| formula | space group | case | theory | result | experiment |
|---|---|---|---|---|---|
| ZrO2 | P-3m1 | O vacancy | the study of a defect in DD-RSH-CAM (with r²SCAN+rVV10's lattice and size correction) | EC − ED of the anion vacancy (DD-RSH-CAM) 1.29 eV; defect acceptor level above the VBM (DD-RSH-CAM) 6.15 eV; DD-RSH-CAM depth of the defect's deepest level from the nearer band edge 1.93 eV | - |
| ZrGeSi(106) slab | I41/amd, No. 141 | - | DFT (r2SCAN) | specific surface energy 1.42 J m⁻² | - |
| Sr2CuO2(O2) | P-1, No. 2 | - | r²SCAN+U+rVV10 | shear modulus G 37 GPa; Young's modulus 97 GPa | - |
| Rb3Ag11Cd10 intermetallic | P-6, No. 174 | - | r²SCAN+rVV10 | net magnetization 0.00 Bohr magnetons per atom | - |
| TlAgMgCdSe4 | P3m1 | - | hybrid DFT (HSE06) | calculated minimum direct band gap 0.20 eV; calculated band gap with SOC 0.11 eV | - |
| strontium platinum telluride (SrPtTe) | P213, No. 198 | - | hybrid DFT (HSE06) | calculated minimum direct band gap 0.42 eV; calculated band gap with SOC 0.31 eV | - |
| strontium yttrium zinc selenide (SrY11Zn2Se10) | P4/nmm, No. 129 | - | DFT (r2SCAN) | shear modulus G 43 GPa; Young's modulus 107 GPa | - |
| potassium lithium manganese oxide (K2Li3MnO4) | P-1, No. 2 | - | r²SCAN+U | net magnetization 0.00 Bohr magnetons per atom | - |
| Pb2RuIrO7 | Imma | - | DFT (r2SCAN) | bulk modulus B0 167 GPa | - |
| Mg2GeSeBr2Cl2 | P3m1, No. 156 | - | hybrid DFT (HSE06) | calculated minimum direct band gap 3.00 eV; calculated band gap with SOC 2.75 eV | - |
| Y2ThNi2 intermetallic | Pnnm, No. 58 | - | DFT (r2SCAN) | shear modulus G 22 GPa; Young's modulus 59 GPa | - |
| Gd8RhTa7O30(O2) | C2, No. 5 | - | DFT (r2SCAN) | bulk modulus B0 157 GPa | - |
| Pb2Sc4TiO12 | P-1 | neutral O vacancy, O-rich | DFT (r2SCAN) | defect formation enthalpy ΔHf 1.65 eV | - |
| Cu3FeS4 | I-42m | - | DFT (r2SCAN) | shear modulus G 22 GPa; Young's modulus 61 GPa | - |
| KGe3P3 | Pnma | - | r²SCAN+rVV10 | enthalpy of formation -0.25 eV/atom | - |
| In2Ta4N5 | P-6m2 | - | r²SCAN+rVV10 | density ρ 11.94 g/cm^3; E_compound − E_competing phases 125 meV/atom; cohesive energy Ec 6.70 eV/atom; DOS at EF 0.30 per eV per atom | - |
| Ba8Bi3AsSe2 | C2, No. 5 | neutral V_Se defect | DFT (r2SCAN) | vacancy-induced change in total magnetic moment 0.00 μB | - |
| Rb3TlCu2Nb2O2Te6 | P21, No. 4 | - | DFT (r2SCAN) | enthalpy of formation -1.06 eV/atom | - |
| zinc molybdenum oxide (Zn2Mo3O8) | P63mc, No. 186 | (10-10) face | DFT (r2SCAN) | E_vac − EF 4.10 eV | Zn2Mo3O8 (P63mc): work function 4.6 eV (n-type, polycrystalline film, UPS) |
| magnesium manganese hafnium oxide (MgMnHfO4) | P4122, No. 91 | (102) face | r²SCAN+U | specific surface energy 1.57 J m⁻² | - |
| K2MoO3(SO4) | Cc | - | DFT (r2SCAN) | net magnetization 0.00 Bohr magnetons per atom | - |
| CsLiSn2 | P63/mmc | - | r²SCAN+rVV10 | average volume per atom 37.2 A^3/atom | - |
| Pb2BeSi2O7 | C2/c, No. 15 | - | DFT (r2SCAN) | shear modulus G 47 GPa; Young's modulus 119 GPa | - |
| NaV4S8 | Cm | - | DFT (r2SCAN) | density ρ 2.96 g/cm^3; E_compound − E_competing phases 10 meV/atom; cohesive energy Ec 4.47 eV/atom; DOS at EF 0.20 per eV per atom | - |